DFT results

[r2SCAN+rVV10] Ru(0001)-(2×2) with 0.25 ML of O in hcp sites, Cl atom (bonded to Si) of intact adsorbed SiH2Cl2, coverage 0.99 × 10¹⁴ cm⁻² (remark: at best metastable, as a reacted form is lower): Cl–Si bond length = 2.04 Å, vertical offset Δz from the highest non-H atom of the pre-adsorption surface = 4.3 Å
[r2SCAN+rVV10] amorphous InGaZnO₄ surface with OH at an areal density of 6.9 nm⁻², Cl atom (in Cl4HOSi2; bonded to Si; one of 4 alike) of the adsorbed product of the step O-Si(SiCl3)Cl2* + H2O → O-Si(SiCl3)Cl(OH)* + HCl (earlier: Si2Cl6 binds at O-H and loses Cl as HCl; SiCl3 = trichlorosilyl), coverage 0.86 × 10¹⁴ cm⁻² (remark: one small patch, and a learned potential made the glass; the surface is metastable, as it has a lower form; the product may have lower forms): Cl–Si bond length = 2.04 Å, vertical offset Δz from the highest non-H atom of the pre-adsorption surface = 4.0 Å